First-principles data

PtVO4 in I41md, (100) surface, ending in O over PtVO2
functional: r2SCAN
calculated band gap energy at the crystal face: 0.70 eV

SrCaZnSbAs in Cmc21, (130) surface, ending in Ca over Zn
functional: r2SCAN+rVV10
calculated band gap energy at the crystal face: 0.69 eV

Ca5P3F in P63/mcm, (0001) surface, ending in half a plane of Ca2F over Ca3P3
functional: r2SCAN
calculated band gap energy at the crystal face: 0.86 eV

monoclinic Rb2ZnI4 in P21/m, #11, (001) face, Rb termination above I
functional: r2SCAN+rVV10
calculated band gap energy at the crystal face: 3.48 eV

TlTmSe2 in R-3m, (10-14) surface, ending in Se over TlTm
functional: r2SCAN+rVV10
remark: 4f levels left out
calculated band gap energy at the crystal face: 1.33 eV

orthorhombic BaMgH4 in Cmcm, #63, (001) face, half a plane of H termination above BaMgH
functional: r2SCAN
calculated band gap energy at the crystal face: 2.70 eV

CaMnSn in P4/nmm, (101) surface, ending in Sn over Mn
functional: r2SCAN
calculated band gap energy at the crystal face: 0.00 eV

keutschite (AgCu2AsS4), (102) face, S termination above AgCu2AsS2
functional: r2SCAN
calculated band gap energy at the crystal face: 0.00 eV

tetragonal Ba2InO3F in P4/nmm, #129, (001) face, F termination above Ba
functional: r2SCAN
calculated band gap energy at the crystal face: 2.83 eV

tetragonal PdS, (121) face, S termination above S and Pd
functional: r2SCAN
calculated band gap energy at the crystal face: 0.17 eV

HgCd2O3 in R-3m, (10-11) surface, ending in half a plane of O over Cd
functional: r2SCAN
calculated band gap energy at the crystal face: 0.43 eV

monoclinic As2Se3 in P21/m, #11, (201) face, half a plane of As16Se18 termination above 3 Se
functional: r2SCAN+rVV10
calculated band gap energy at the crystal face: 0.73 eV

CdGeO3 ilmenite, (01-12) face, O termination above CdO
functional: r2SCAN
calculated band gap energy at the crystal face: 1.93 eV

orthorhombic InGaN2 in Pmc21, #26, (010) face, InN termination above Ga
functional: r2SCAN
calculated band gap energy at the crystal face: 0.85 eV

monoclinic Sn3WO6 in C2/c, #15, (100) face, 0.5 Sn (out of Sn2O) termination above half a plane of O, half a plane of O, O, Sn1.5O (out of Sn2O) and SnW
functional: r2SCAN+rVV10
calculated band gap energy at the crystal face: 2.09 eV

Hf3O3N2 in Cm, (010) surface, ending in Hf3O3N2 over Hf3O3N2
functional: r2SCAN
calculated band gap energy at the crystal face: 2.93 eV